DFT results

When the (W_In–V_Ga) defect complex in IGZO (InGaZnO4) (P2/m, No. 10) (Ga and Zn ordered in rows, charge +2, spin 1, on the In site with 6 O at a mean 2.19 Å, about C1 symmetry, nucleus: O with 1 Ga at 1.88 Å and 1 Zn at 1.98 Å, 3.6 Å from the atom with the most spin) is calculated with DD-PBE0 on HSE06 geometries, the ¹⁷O isotropic hyperfine coupling constant is -23.2 MHz, the ¹⁷O dipolar hyperfine coupling T (A∥ = a_iso + 2T) is -62.1 MHz, the ¹⁷O nuclear quadrupole coupling e²Qq/h is -13.8 MHz and the net spin within the atom's Voronoi cell is 0.830 electrons.
When As_O in wurtzite zinc oxide (charge 0, spin 1/2, about Cs symmetry, nucleus: O with 4 Zn at 1.97 to 1.99 Å, 3.33 Å from the atom with the most spin, mean of 2 alike) is calculated with DD-PBE0 on HSE06 geometries, the ¹⁷O isotropic hyperfine coupling constant is -14.1 MHz, the ¹⁷O dipolar hyperfine coupling T (A∥ = a_iso + 2T) is -5.42 MHz, the ¹⁷O nuclear quadrupole coupling e²Qq/h is -0.75 MHz and the net spin within the atom's Voronoi cell is 0.032 electrons.
When B_Si in disilicon dinitride oxide (Si2N2O) (Cmc21, No. 36) (charge 0, spin 1/2, about C1 symmetry, nucleus: O with 2 Si at 1.61 to 1.64 Å, 2.73 Å from the atom with the most spin) is calculated with DD-PBE0 on HSE06 geometries, the ¹⁷O isotropic hyperfine coupling constant is -1.02 MHz, the ¹⁷O dipolar hyperfine coupling T (A∥ = a_iso + 2T) is -3.39 MHz, the ¹⁷O nuclear quadrupole coupling e²Qq/h is -5.48 MHz and the net spin within the atom's Voronoi cell is 0.016 electrons.
We ran r2SCAN on HSE06 geometries on Mn_Hf in monoclinic hafnium oxide (P21/c, No. 14) (charge 0, spin 3/2, about C1 symmetry, nucleus: O with 1 Mn at 1.84 Å and 2 Hf at 2.09 to 2.15 Å, 1.84 Å from the atom with the most spin) (remark: in a test radical the isotropic part was over 25% off the all-electron value) and found that its ¹⁷O isotropic hyperfine coupling constant is -1.44 MHz and its ¹⁷O dipolar hyperfine coupling T (A∥ = a_iso + 2T) is 4.30 MHz.
When the (Al_Si–O_i) defect complex in β-silicon nitride (charge 0, spin 1/2, about C1 symmetry, nucleus: O with 1 N at 1.44 Å and 1 Al at 1.99 Å, part of the defect and with the most spin) is calculated with HSE, the ¹⁷O isotropic hyperfine coupling constant is -42.9 MHz, the ¹⁷O dipolar hyperfine coupling T (A∥ = a_iso + 2T) is -81.6 MHz, the ¹⁷O nuclear quadrupole coupling e²Qq/h is 14.5 MHz, the asymmetry parameter of the electric-field-gradient (EFG) tensor is 0.89, the net spin within the atom's Voronoi cell is 0.468 electrons and the s-orbital spin population in the atom's PAW sphere is 0.008 electrons.
We ran HSE on Cu_Ti in rutile titanium dioxide (charge 0, spin 3/2, about C1 symmetry, nucleus: O with 2 Ti at 1.87 to 1.98 Å and 1 Cu at 1.97 Å, 1.97 Å from the atom with the most spin, mean of 2 alike) (remark: a lower, rearranged state exists) and found that its ¹⁷O isotropic hyperfine coupling constant is -23.4 MHz, its ¹⁷O dipolar hyperfine coupling T (A∥ = a_iso + 2T) is -6.57 MHz, its ¹⁷O nuclear quadrupole coupling e²Qq/h is -4.14 MHz, its asymmetry parameter of the electric-field-gradient (EFG) tensor is 0.44, its net spin within the atom's Voronoi cell is 0.127 electrons and its s-orbital spin population in the atom's PAW sphere is 0.009 electrons.
We ran PBEsol on HSE06 geometries on a vacancy of Al in θ-Al2O3 (C2/m) (charge 0, spin 3/2, on the Al site with 4 O at a mean 1.77 Å, about C2 symmetry, nucleus: O with 2 Al at 1.90 Å, with the most spin, mean of 2 alike) (remark: the ground state is unsure) and found that its ¹⁷O isotropic hyperfine coupling constant is -9.67 MHz, its ¹⁷O dipolar hyperfine coupling T (A∥ = a_iso + 2T) is -36.8 MHz, its ¹⁷O nuclear quadrupole coupling e²Qq/h is -12.5 MHz and its net spin within the atom's Voronoi cell is 0.762 electrons.
When the (N_O–F_i) defect complex in α-quartz silica (P3221, No. 154) (charge +1, spin 1/2, about C1 symmetry, nucleus: O with 2 Si at 1.58 to 1.63 Å, 2.73 Å from the atom with the most spin) is calculated with r2SCAN on HSE06 geometries (remark: in a test radical the isotropic part was over 25% off the all-electron value), the ¹⁷O isotropic hyperfine coupling constant is -1.79 MHz and the ¹⁷O dipolar hyperfine coupling T (A∥ = a_iso + 2T) is -5.17 MHz.
When As_O in monoclinic zirconia (charge 0, spin 1/2, on the O site with 3 Zr at a mean 2.09 Å, about C1 symmetry, nucleus: O with 4 Zr at 2.10 to 2.35 Å, 2.88 Å from the atom with the most spin) is calculated with r2SCAN on HSE06 geometries (remark: this charge is never the stable one; in a test radical the isotropic part was over 25% off the all-electron value), the ¹⁷O isotropic hyperfine coupling constant is -10.2 MHz and the ¹⁷O dipolar hyperfine coupling T (A∥ = a_iso + 2T) is -2.30 MHz.
When the (N_O–H_i) defect complex in tetragonal rutile tin dioxide (charge +1, spin 1/2, about Cs symmetry, nucleus: O with 1 H at 0.98 Å and 3 Sn at 2.16 to 2.24 Å, 2.72 Å from the atom with the most spin) is calculated with PBEsol on HSE06 geometries (remark: a lower, rearranged state exists), the ¹⁷O isotropic hyperfine coupling constant is 5.06 MHz, the ¹⁷O dipolar hyperfine coupling T (A∥ = a_iso + 2T) is -0.43 MHz, the ¹⁷O nuclear quadrupole coupling e²Qq/h is -4.24 MHz and the net spin within the atom's Voronoi cell is -0.004 electrons.
We ran PBEsol on HSE06 geometries on Ti_Hf in ordered Hf0.5Zr0.5O2 (Pc, No. 7) (polar orthorhombic phase, Hf and Zr in alternate (001) planes, charge +1, spin 1/2, about C1 symmetry, nucleus: O with 1 Hf at 2.13 Å, 1 Ti at 2.14 Å, 1 O at 2.29 Å and 1 Zr at 2.29 Å, with the most spin) (remark: a lower, rearranged state exists) and found that its ¹⁷O isotropic hyperfine coupling constant is -34.0 MHz, its ¹⁷O dipolar hyperfine coupling T (A∥ = a_iso + 2T) is -72.3 MHz, its ¹⁷O nuclear quadrupole coupling e²Qq/h is -6.56 MHz and its net spin within the atom's Voronoi cell is 0.476 electrons.
When the (V_O–V_Ti) defect complex in tetragonal strontium titanate (I4/mcm, No. 140) (charge -1, spin 1/2, on the O site with 4 Sr and 2 Ti at a mean 2.49 Å, about C1 symmetry, nucleus: O with 2 Ti at 1.89 to 2.05 Å and 2 Sr at 2.73 Å, 5.04 Å from the atom with the most spin) is calculated with DD-PBE0 on HSE06 geometries (remark: this charge is never the stable one; some of the distortion may be the host's own), the ¹⁷O isotropic hyperfine coupling constant is -3.37 MHz, the ¹⁷O dipolar hyperfine coupling T (A∥ = a_iso + 2T) is -3.64 MHz, the ¹⁷O nuclear quadrupole coupling e²Qq/h is -1.04 MHz and the net spin within the atom's Voronoi cell is 0.021 electrons.
We ran HSE on Cu_In in bixbyite indium oxide (charge -1, spin 1/2, on the In site with 6 O at a mean 2.19 Å, about C2 symmetry, nucleus: O with 3 In at 2.07 to 2.14 Å, 2.43 Å from the atom with the most spin, mean of 2 alike) and found that its ¹⁷O isotropic hyperfine coupling constant is 2.84 MHz, its ¹⁷O dipolar hyperfine coupling T (A∥ = a_iso + 2T) is -0.52 MHz, its net spin within the atom's Voronoi cell is -0.003 electrons and its local p-channel spin population (PAW-sphere projection) is -0.001 electrons.
We ran PBEsol on HSE06 geometries on the (F_O–V_Ga) defect complex in monoclinic gallium oxide (charge +1, spin 3/2, on the Ga site with 4 O at a mean 1.84 Å and the O site with 3 Ga at a mean 1.91 Å, about Cs symmetry, nucleus: O with 3 Ga at 2.01 to 2.06 Å, 3.03 Å from the atom with the most spin) (remark: the ground state is unsure) and found that its ¹⁷O isotropic hyperfine coupling constant is -9.55 MHz, its ¹⁷O dipolar hyperfine coupling T (A∥ = a_iso + 2T) is -33.4 MHz, its ¹⁷O nuclear quadrupole coupling e²Qq/h is -9.61 MHz and its net spin within the atom's Voronoi cell is 0.672 electrons.
We ran DD-PBE0 on HSE06 geometries on the (V_Si–O_i) defect complex in c-silicon (charge -1, spin 1/2, about C2v symmetry, nucleus: O with 2 Si at 1.68 Å, part of the defect, 3.05 Å from the atom with the most spin) and found that its ¹⁷O isotropic hyperfine coupling constant is 6.96 MHz, its ¹⁷O dipolar hyperfine coupling T (A∥ = a_iso + 2T) is -0.99 MHz, its ¹⁷O nuclear quadrupole coupling e²Qq/h is -6.61 MHz and its net spin within the atom's Voronoi cell is 0.023 electrons.
When H_i in quartz-type germanium dioxide (charge 0, spin 1/2, about C1 symmetry, nucleus: O with 2 Ge at 1.74 to 1.76 Å, 3.17 Å from the atom with the most spin) is calculated with r2SCAN on HSE06 geometries (remark: this charge is never the stable one; in a test radical the isotropic part was over 25% off the all-electron value), the ¹⁷O isotropic hyperfine coupling constant is -23.7 MHz and the ¹⁷O dipolar hyperfine coupling T (A∥ = a_iso + 2T) is -1.07 MHz.